First-principles data

| crystal | case | functional | remark | energy of the same dissociation (from the separated reactants to its lowest product found, which may be bonded otherwise than in the equation) [eV] |
|---|---|---|---|---|
| hydroxylated monoclinic ZrO2(-111), with 4.5 bridging OH per nm² | etch step HF(g) → F (on 1 Zr) + H (on 1 O) (HF splitting its H-F bond, starting over Zr and O), 1.33 nm² cell | rev-vdW-DF2//r2SCAN+rVV10 | not checked against measurements; other bonds change too | -1.30 |
| bare anatase TiO2(101) | etch step *TiF2 + HF(g) → *TiF2-F + H (on 1 O) (HF splitting its H-F bond; once the site has reacted with 2 HF), 1.16 nm² cell | r2SCAN+rVV10 | not checked against measurements; other bonds change too | -1.23 |